Calculated properties

crystal; symmetry; system; method; remark; result
diamond cubic Si; Fd-3m; interstitial Ca, charge +1, spin 1/2, about C3v symmetry, nucleus: Si with 4 Si at 2.31 to 2.51 Å and 1 Ca at 2.55 Å, 2.55 Å from the atom with the most spin; PBEsol on HSE06 geometries; probably depends on the cell's size; net unpaired spin inside the atomic Voronoi polyhedron 0.021 electrons
MoOCl4 adsorbed on the hydroxylated anatase TiO2 (001) surface (4.7 terminal OH nm⁻²); -; coverage 0.78 per nm², intact; r2SCAN+rVV10; the real surface's reconstruction is left out; "substrate deformation energy E_def,sub 0.21 eV; deformation energy of the adsorbate 0.25 eV; interaction energy between the deformed adsorbate and the deformed surface -1.60 eV; nonlocal vdW term of the adsorption energy -0.43 eV; adsorption-induced change in zero-point energy 0.02 eV; largest harmonic wavenumber of the adsorbed species 1042 cm^-1"
TiSi; Pnma; free-standing 1.25 nm thick (001) film, 20 atomic layers, both faces Si/Ti-terminated and cut 1.13 Å above the next Si/Ti layer; DFT-r2SCAN; this method missed its lab check on elements' work functions; work function Φ 3.91 eV
near-interfacial oxygen vacancy in the Al2O3/Ge(001) system; -; 3.4 Å into the amorphous Al2O3 from interface 2, the lower (001) face of Ge against Al2O3, at a site bonded to 3 Al; DFT-HSE06; one site in one model; "net spin magnetic moment in charge state +2 0.00 μ_B; smallest Al-Al interatomic distance across the vacant site (charge state +2) 4.25 angstrom"
transformation of H2O plus SiH(OH)(GeH3)2 into SiH(OH)2(GeH3) plus GeH4 under aqueous conditions; -; undissociated molecules at 1 mol/L in pure water, no explicit solvent; PBE0-D3(BJ)/SMD//B3LYP-D4; checked against only a few measurements; ΔG at 25 °C -78.6 kJ/mol
gaseous Ru(C2Me2)(CO)4; -; name: (2-butyne)tetracarbonylruthenium; ωB97M-V without VV10//ωB97X-D3(BJ); -; magnitude of the dipole moment 1.86 D
the transition state of the gas-phase reaction Ru(C2H5)Cp(CO)2 + SiH3OH → Ru(OSiH3)Cp(CO)2 + C2H6; -; "singlet path; second reactant: a molecular model of a lone silanol, in its smallest model; surface modeled: silica"; ωB97X-D3(BJ); -; "absolute frequency of the imaginary mode 1103 cm^-1; length of the additional Ru-H bond between the two reactants 1.97 angstrom; Ru-H Mayer bond order (extra bond between the reactants) 0.14; q_Hirshfeld (first reactant fragment) 0.13 e"
wurtzite AlN in which Mg replaces 2.08% of the cations and O replaces 2.08% of the anions; -; stress-free, one quasi-random Al47MgN47O cell; r2SCAN+rVV10; -; "volume per cation 20.80 Å³; c/a 1.601; mean wurtzite u value 0.3820"
polar o-phase (Pca21) Hf0.5Zr0.5O2 (101) film with 8 layers of metal ions and vacuum on both sides; -; polar axis c, Hf and Zr in alternate planes, in-plane lattice relaxed, with areas as cut, bare, faces named by its polarization as cut; PBEsol on r2SCAN+rVV10 geometries; not checked against measurements; bulk energy of the parent phase with respect to monoclinic P21/c bulk 55.2 meV per cation
gaseous SiMe(OEt)3; -; name: triethoxy(methyl)silane; ωB97M-V//ωB97X-D3(BJ); -; "proportion of O 2p character in the vertically ionised molecular orbital 69 %; proportion of C 2p character in the vertically ionised molecular orbital 20 %; proportion of H 1s character in the vertically ionised molecular orbital 8 %; r_rms of the orbital vacated on vertical ionisation 2.2 angstrom"
Cl adatom on clean Cu2O(111); -; coverage 0.81 per nm²; rev-vdW-DF2//r2SCAN+rVV10; "not checked against measurements; a self-trapped state could be lower; the gap nearly closes, so it's sensitive to the cell and method; distant slab atoms move, so it may depend on the cell's size; the surface is metastable, as it has a lower form"; "E_ads (negative for stable adsorption) -3.31 eV; adsorption energy referenced to half a gas-phase Cl2 molecule -1.89 eV"
iridium (Ir); Fm-3m, no. 225; impurity-diffusion jump of one niobium atom into a neighboring iridium vacancy, 2.72 Å jump with fractional vector 0, 0.5, 0.5; LAK + a wind-force scattering model; "the same calculation in r2SCAN missed its lab check; its sign is often wrong in transition metals"; electron-wind coefficient K = Z*_wind ρ for current along the jump (negative for a push along the electron flow) 132 μΩ cm
amorphous ternary oxide containing gallium and zinc in a mole ratio of 1 to 2; -; "Zn atom (bonded to 4 O; 3.01 Å from the defect) at interstitial H (charge -1; as a hydroxyl; nearest metals Ga at 2.4 Å, Zn at 2.5 Å, Zn at 2.5 Å, Zn at 2.6 Å and Zn at 3.0 Å)"; DFT-r2SCAN; "not checked against measurements; a learned potential made the glass; it may ionize in a larger cell; metals trap two of the electrons, and in HSE06 such forms are almost never as stable as charge +1; without the cell's charged background, about 0.2 eV higher per unit of positive charge; with the core hole its sign may differ"; "initial-state Zn 1s binding energy relative to the average for zinc in the defect-free film 0.05 eV; Zn 1s binding energy shift without final-state effects, relative to the same atom in the absence of the defect -0.13 eV"
gas-phase reaction InMe2(dmp) + HF → InMe2F + NMe2Pr; -; dmp: 3-dimethylaminopropyl; ωB97M(2)//PBE0-D3(BJ); "not checked against measurements; the barrier from the reactants' complex may be much higher"; enthalpy of activation at 298 K (one step, relative to separated reactants) 26.1 kJ/mol
N occupying the oxygen site in amorphous 2:3:1 In-Ga-Zn oxide; -; at an O site originally bonded to Ga at 1.86 Å, Zn at 2.05 Å, In at 2.10 Å, In at 2.30 Å; DD-PBE0; "a learned potential made the glass; not checked against measurements, and a related check on crystals missed; a single hole may be bound too weakly; one site in one model"; "transition level ε(+/0) measured down from the CBM 0.68 eV; transition level ε(0/-) measured down from the CBM 1.75 eV; transition level ε(+/0) measured from the VBM 2.86 eV; transition level ε(0/-) measured from the VBM 1.79 eV"
perovskite (SrHfO3)_8 containing 1 Hf-site Ga and 1 O-site F; -; lowest arrangement found, stress-free, space group P1, pseudocubic axes a ≤ b ≤ c; DFT-PBEsol; the same calculation in PBEsol on the r2SCAN+rVV10 structure missed its lab check; "optical dielectric constant along the a axis 4.36; optical dielectric constant along the b axis 4.37; clamped-ion dielectric constant in the c direction 4.28"
Ge dangling bond with three Ge back-bonds in the near-interface region of Ge(001) covered by GeO2; -; 0.9 Å into the Ge from interface 1, total charge 0, reaction: Ge• + HF → Ge-F + H; HISS; "one path at one site in one model; not checked against measurements"; "IS energy referenced to the separated reactants, neutral dangling bond and gas-phase HF -0.12 eV; FS energy referenced to the separated reactants, neutral dangling bond and gas-phase HF 1.60 eV; ΔE of reaction, isolated reactants to isolated products 1.52 eV"
the gas-phase dissociative ionization e⁻ + LiCp → Li⁺ + Cp + 2 e⁻; -; -; ωB97M-V//ωB97X-D3(BJ); not checked against measurements; thermochemical threshold Eth(0 K) 9.05 eV
amorphous In-Ga-Zn oxide (In:Ga:Zn = 3:1:2); -; "O atom (bonded to 1 In, 2 Ga and 1 Zn; 2.76 Å from the defect) at interstitial H (charge -1; as H on metal; nearest metals Zn at 1.8 Å, In at 1.9 Å, Zn at 2.5 Å, In at 2.7 Å and Ga at 3.3 Å)"; LAK on r2SCAN geometries; "such values missed their lab check; a learned potential made the glass; usually not the lowest form at this charge; includes a lasting rearrangement of the glass"; ¹⁷O quadrupole coupling C_Q (eQV_zz/h) 3.04 MHz
Co(CO)3(NO) adsorbed on α-cristobalite SiO2(101) with 4.9 single silanols per nm²; -; coverage 0.61 per nm², intact; r2SCAN+rVV10; -; "Bader net charge on the adsorbed molecule or its fragments 0.00 e; adsorption-induced change in vacuum level, ΔE_vac -0.04 eV"
C2H4 on an amorphous InGaZnO4 film surface with [OH] = 6.9 nm⁻²; -; coverage 0.86 per nm², intact; r2SCAN+rVV10; "one small patch, and a learned potential made the glass; the surface is metastable, as it has a lower form; a bond of the surface opens"; "Bader net charge on the adsorbed molecule or its fragments 0.13 e; adsorption-induced change in vacuum level, ΔE_vac -0.22 eV"
the gas-phase ion-pair formation e⁻ + MoF(NH2) → MoF⁺ + NH2⁻ + e⁻; -; -; B2GP-PLYP-D3(BJ)//ωB97X-D3(BJ); not checked against measurements; thermochemical threshold Eth(0 K) 10.81 eV
m-hafnium(IV) oxide; -; copper replacing hafnium (Cu(Hf)), charge -2, spin 1/2, about C1 symmetry, nucleus: O with 1 Cu at 1.96 Å and 3 Hf at 2.12 to 2.23 Å, 1.96 Å from the atom with the most spin; DFT-HSE06; -; "a_iso(¹⁷O) -33.0 MHz; anisotropic part b of the ¹⁷O hyperfine interaction (A∥ = a_iso + 2b) -8.36 MHz; quadrupolar coupling constant χ of oxygen-17 -1.26 MHz; quadrupole asymmetry parameter 0.29; net unpaired spin inside the atomic Voronoi polyhedron 0.044 electrons; s contribution to the site's PAW-sphere spin magnetisation 0.004 electrons"
Tc + Rh system (two neutral atoms in free space); -; lowest electronic state found, head-on collision, by centre-of-mass energy; scalar-relativistic r2SCAN; not checked against measurements; "r_min at 1000 eV 0.687 angstrom; r_min at 3000 eV 0.4875 angstrom"